First-principles data

When γ-CsPbI3 is calculated with a fit to the RPA's screening (on r2SCAN's bands), the inverse range of the screening is 1.07 Å⁻¹. We ran a fit to the RPA's screening (on r2SCAN's bands) on KMgAlP2 [I-4m2] and found that its inverse range of the screening is 1.17 Å⁻¹. We ran a fit to the RPA's screening (on r2SCAN's bands) on LiBiTe2 [R-3m] and found that its inverse range of the screening is 1.14 Å⁻¹. We ran a fit to the RPA's screening (on r2SCAN's bands) on Ca2SeI2 [R-3m] and found that its inverse range of the screening is 1.19 Å⁻¹. We ran a fit to the RPA's screening (on r2SCAN's bands) on zircon (ZrSiO4) and found that its inverse range of the screening is 1.46 Å⁻¹. We ran a fit to the RPA's screening (on r2SCAN's bands) on Ba2NBr [R-3m] and found that its inverse range of the screening is 1.23 Å⁻¹. We ran a fit to the RPA's screening (on r2SCAN's bands) on ordered Sr0.5Ca0.5Zn2N2 [P-3m1] and found that its inverse range of the screening is 1.40 Å⁻¹. When α-LiAlSiO4 [R3] is calculated with a fit to the RPA's screening (on r2SCAN's bands), the inverse range of the screening is 1.38 Å⁻¹. We ran a fit to the RPA's screening (on r2SCAN's bands) on Na3Al(BO3)2 [P-3m1] and found that its inverse range of the screening is 1.41 Å⁻¹. We ran a fit to the RPA's screening (on r2SCAN's bands) on Sr3SnSe4 [R3m] and found that its inverse range of the screening is 1.17 Å⁻¹. When CaAl2Se4 [Cccm] is calculated with a fit to the RPA's screening (on r2SCAN's bands), the inverse range of the screening is 1.20 Å⁻¹. We ran a fit to the RPA's screening (on r2SCAN's bands) on Na2S [P63/mmc] and found that its inverse range of the screening is 1.15 Å⁻¹. When SrPbBr4 [P-1] is calculated with a fit to the RPA's screening (on r2SCAN's bands), the inverse range of the screening is 1.18 Å⁻¹. When Cs2LuAlO4 [I-4] is calculated with a fit to the RPA's screening (on r2SCAN's bands), the inverse range of the screening is 1.31 Å⁻¹. We ran a fit to the RPA's screening (on r2SCAN's bands) on Cs3Al2F9 [R3m] and found that its inverse range of the screening is 1.37 Å⁻¹. We ran a fit to the RPA's screening (on r2SCAN's bands) on Cs3InCl6 [P21/c] and found that its inverse range of the screening is 1.22 Å⁻¹.